First-principles data

[PBEsol ΔSCF on r²SCAN+rVV10 geometries] pristine p(2×2)-reconstructed Si(100) with buckled dimers, surface Si atom (bonded to 3 Si, and to Se of the adsorbate; 0.3 Å below the adsorbate-free surface's top heavy atom) beside reacted H2Se (split into HSe (on Si) and H (on Si)), surface concentration Γ = 0.85 nm⁻² (remark: its lab check passed, but had no case like this; other products may be lower): silicon 2p3/2 ionisation energy referred to the adsorbate-free surface's vacuum level after calibration against a single measured line = 104.60 eV, silicon 2p3/2 core-electron binding energy shift (ΔCEBE) from the same level in the substrate = 0.26 eV
[r²SCAN ΔSCF on r²SCAN+rVV10 geometries] α-cristobalite SiO2(101) with 4.9 Si-CH3 per nm², surface Si atom (bonded to 3 O, and to C of the adsorbate; 2.3 Å below the adsorbate-free surface's top heavy atom) beside reacted CO (turned into C2H3O (with CH3 from the slab, on Si)), coverage 0.61 per nm² (remark: its lab check passed, but had no case like this; other products may be lower): silicon 2p3/2 ionisation energy referred to the adsorbate-free surface's vacuum level after calibration against a single measured line = 107.11 eV, silicon 2p3/2 core-electron binding energy shift (ΔCEBE) from the same level in the substrate = -0.36 eV, Si 2p3/2 initial-state shift vs. the substrate line = -0.17 eV, final-state (screening) contribution to the Si 2p3/2 binding energy shift from the substrate line = -0.19 eV
[PBEsol ΔSCF on r²SCAN+rVV10 geometries] clean Si-Co-Si trilayer-terminated CoSi2(111), surface Si atom (bonded to 3 Co and Si, and to N of the adsorbate; level with the adsorbate-free surface's top heavy atom; one of 2 alike) beside intact adsorbed SiMe2(NMe2)2, surface concentration Γ = 0.91 nm⁻² (remark: its lab check passed, but had no case like this): Si 2p3/2 core-level binding energy relative to EF (calibrated against one experimental peak) = 99.54 eV, silicon 2p3/2 core-electron binding energy shift (ΔCEBE) from the same level in the substrate = -0.03 eV
[HSE06 ΔSCF on r²SCAN+rVV10 geometries] pristine β-Si3N4(0001), surface Si atom (bonded to 3 N, and to Cl of the adsorbate; 0.2 Å below the adsorbate-free surface's top heavy atom) beside the adsorbed product of the step HfCl3* → HfCl2* + Cl* (earlier: HfCl4 dissociates at its bond to Cl), surface concentration Γ = 0.67 nm⁻² (remark: its lab check passed, but had no case like this; the surface is metastable, as it has a lower form; the product may have lower forms): silicon 2p3/2 ionisation energy referred to the adsorbate-free surface's vacuum level after calibration against a single measured line = 106.23 eV, silicon 2p3/2 core-electron binding energy shift (ΔCEBE) from the same level in the substrate = -0.58 eV
[PBEsol ΔSCF on r²SCAN+rVV10 geometries] clean (110) surface of tungsten, Si atom (in F3Si; bonded to 3 F, and to W of the surface) of reacted SiF4 (split into F3Si (on W) and F (on W)), surface concentration Γ = 0.88 nm⁻² (remark: its lab check passed, but had no case like this; other products may be lower): Si 2p3/2 core-level binding energy relative to EF (calibrated against one experimental peak) = 101.72 eV
[PBEsol ΔSCF on r²SCAN+rVV10 geometries] clean NiSi(010) (Pnma setting, b the shortest axis), surface Si atom (bonded to 4 Ni and Si, and to P of the adsorbate; 0.1 Å above the adsorbate-free surface's top heavy atom; one of 2 alike) beside reacted PCl3 (split into Cl2P (on Ni and Si) and Cl (on Si)), surface concentration Γ = 0.89 nm⁻² (remark: its lab check passed, but had no case like this; the thin slab distorts; the surface is metastable, as it has a lower form; other products may be lower): Si 2p3/2 core-level binding energy relative to EF (calibrated against one experimental peak) = 99.67 eV, silicon 2p3/2 core-electron binding energy shift (ΔCEBE) from the same level in the substrate = -0.10 eV
[HSE06 ΔSCF on r²SCAN+rVV10 geometries] Si0.5Ge0.5(100)-(2×1) slab whose dimer atoms each carry one H, surface Si atom (bonded to Si and 2 Ge, and to Hf of the adsorbate; 0.1 Å above the adsorbate-free surface's top heavy atom) beside the adsorbed product of the step Si-H* + Hf(NMe2)4 → Si-Hf(NMe2)3* + HNMe2, surface concentration Γ = 0.82 nm⁻² (remark: its lab check passed, but had no case like this; one random arrangement of the alloy; the product may have lower forms): silicon 2p3/2 ionisation energy referred to the adsorbate-free surface's vacuum level after calibration against a single measured line = 103.62 eV, silicon 2p3/2 core-electron binding energy shift (ΔCEBE) from the same level in the substrate = -0.38 eV
[RPBE ΔSCF on r²SCAN+rVV10 geometries] clean (0001) surface of ruthenium, Si atom (in Cl2Si; bonded to 2 Cl, and to 3 Ru of the surface) of reacted Si2Cl6 (split into ClSi (on Ru), 3 × Cl (on Ru) and Cl2Si (on Ru)), surface concentration Γ = 0.99 nm⁻² (remark: its lab check passed, but had no case like this; other products may be lower): Si 2p3/2 core-level binding energy relative to EF (calibrated against one experimental peak) = 100.58 eV
[r²SCAN ΔSCF on r²SCAN+rVV10 geometries] clean (110) surface of molybdenum, Si atom (bonded to 2 N and 2 C) of intact adsorbed SiMe2(NMe2)2, surface concentration Γ = 0.89 nm⁻² (remark: its lab check passed, but had no case like this; at best metastable, as a reacted form is lower; the hole is probably overscreened in this small cell): Si 2p3/2 core-level binding energy relative to EF (calibrated against one experimental peak) = 102.15 eV
[PBEsol ΔSCF on r²SCAN+rVV10 geometries] hydroxylated α-Al2O3(0001) slab carrying 15.3 bridging OH groups per square nanometer of surface, Si atom (in C3H7Cl2Si; bonded to C and 2 Cl, and to O of the surface) of the adsorbed product of the step O-H* + Si(nPr)Cl3 → O-Si(nPr)Cl2* + HCl, surface concentration Γ = 0.73 nm⁻² (remark: its lab check passed, but had no case like this; the product may have lower forms): silicon 2p3/2 ionisation energy referred to the adsorbate-free surface's vacuum level after calibration against a single measured line = 106.43 eV
[PBEsol ΔSCF on r²SCAN+rVV10 geometries] hydroxylated monoclinic HfO2(-111) surface (2.3 terminal OH/nm², 2.3 bridging OH/nm²), Si atom (in C5H13O2Si; bonded to 2 O and C, and to 2 O of the surface) of the adsorbed product of the step O-H* + Si(nPr)(OMe)3 → O-Si(nPr)(OMe)2* + MeOH, surface concentration Γ = 0.76 nm⁻² (remark: its lab check passed, but had no case like this; the product may have lower forms): silicon 2p3/2 ionisation energy referred to the adsorbate-free surface's vacuum level after calibration against a single measured line = 106.61 eV